First-principles data

Q: What does CCSD(T)//ωB97X-D3(BJ) give for the gas-phase reaction Ti(OH)₃F + H₂O → Ti(OH)₄ + HF (remark: the same calculation in ωB97M-V missed its lab check on transition metals' reaction enthalpies)?
A: The reaction enthalpy ΔH_r (298 K) is 46.8 kJ/mol.

Q: What does PW6B95-D3(BJ)//ωB97X-D3(BJ) give for SnCl₂ + GeH₃ → SnCl + GeH₃Cl (abstraction, gas phase)?
A: The reaction enthalpy ΔH_r (298 K) is -6.4 kJ/mol.

Task: estimate the ωB97M-V//ωB97X-D3(BJ) result for the gas-phase protolysis TiCl4 + CH3CH2OH → Ti(CH3CH2O)Cl3 + HCl (remark: this method missed its lab check on transition metals' reaction enthalpies).
Answer: reaction enthalpy ΔH_r (298 K) -25.6 kJ/mol, ΔG of reaction at 100 °C and 1 bar -25.3 kJ/mol, ΔG of reaction at 200 °C and 1 bar -24.3 kJ/mol, ΔG of reaction at 300 °C and 1 bar -23.3 kJ/mol and ΔG of reaction at 400 °C and 1 bar -22.2 kJ/mol

Q: What does ωB97M-V//ωB97X-D3(BJ) give for the ligand redistribution MoBr₄(g) + BCl₃(g) → MoBr₃Cl(g) + BBrCl₂(g) (remark: not checked against measurements)?
A: The reaction enthalpy ΔH_r (298 K) is 18.2 kJ/mol, the ΔG of reaction at 100 °C and 1 bar is 8.9 kJ/mol, the ΔG of reaction at 200 °C and 1 bar is 6.2 kJ/mol, the ΔG of reaction at 300 °C and 1 bar is 3.5 kJ/mol and the ΔG of reaction at 400 °C and 1 bar is 0.7 kJ/mol.

Q: What does CCSD(T)//ωB97X-D3(BJ) give for the ligand redistribution Al(C₂H₅)(CH₃)Cl(g) + Zn(C₂H₅)₂(g) → Al(C₂H₅)₂Cl(g) + Zn(C₂H₅)(CH₃)(g) (remark: not checked against measurements)?
A: The reaction enthalpy ΔH_r (298 K) is -0.9 kJ/mol.

Task: estimate the CCSD(T)//PBE0-D3(BJ) result for the gas-phase reaction NiCp(NO) → NiCp + NO (remark: not checked against measurements; the program warned about an electronic state).
Answer: heat of reaction, ΔH, at 298 K 337.1 kJ/mol

Q: What does ωB97M-V//ωB97X-D3(BJ) give for the gas-phase reaction AlH(CH₃)₂ + PH₃ → Al(CH₃)₂(PH₂) + H₂?
A: The reaction enthalpy ΔH_r (298 K) is -33.1 kJ/mol, the ΔG of reaction at 100 °C and 1 bar is -25.9 kJ/mol, the ΔG of reaction at 200 °C and 1 bar is -24.4 kJ/mol, the ΔG of reaction at 300 °C and 1 bar is -23.2 kJ/mol and the ΔG of reaction at 400 °C and 1 bar is -22.3 kJ/mol.

Task: estimate the CCSD(T)//ωB97X-D3(BJ) result for the gas-phase reaction between BBr₃ and SiHCl yielding the insertion product BBr₂SiHBrCl.
Answer: reaction enthalpy ΔH_r (298 K) -203.0 kJ/mol

Q: What does PBE0-D3(BJ)//ωB97X-D3(BJ) give for the gas-phase ligand exchange TaBr5 + Al(N(CH3)2)3 → Ta(N(CH3)2)Br4 + Al(N(CH3)2)2Br (remark: not checked against measurements)?
A: The reaction enthalpy ΔH_r (298 K) is -81.8 kJ/mol.

Task: estimate the r2SCAN-D4//ωB97X-D3(BJ) result for the gas-phase oxidative addition of CH₃CH₂I to Pt(CH₃)₂(CO) to form Pt(C₂H₅)(CH₃)₂I(CO) (remark: the same calculation in ωB97M-V missed its lab check on transition metals' reaction enthalpies; the path may end in a higher isomer of the product).
Answer: reaction enthalpy ΔH_r (298 K) -88.4 kJ/mol

Task: estimate the PW6B95-D3(BJ)//ωB97X-D3(BJ) result for the ligand redistribution MoBr₄(g) + SiH₂Cl₂(g) → MoHBr₃(g) + SiHBrCl₂(g) (remark: not checked against measurements).
Answer: reaction enthalpy ΔH_r (298 K) 37.1 kJ/mol

Q: What does ωB97M-V//ωB97X-D3(BJ) give for the gas-phase reaction W(CH₃)₄(NH₂)₂ + NH₃ → W(CH₃)₃(NH₂)₃ + CH₄ (remark: this method missed its lab check on transition metals' reaction enthalpies)?
A: The reaction enthalpy ΔH_r (298 K) is -97.7 kJ/mol, the ΔG of reaction at 100 °C and 1 bar is -93.3 kJ/mol, the ΔG of reaction at 200 °C and 1 bar is -92.1 kJ/mol, the ΔG of reaction at 300 °C and 1 bar is -90.9 kJ/mol and the ΔG of reaction at 400 °C and 1 bar is -89.6 kJ/mol.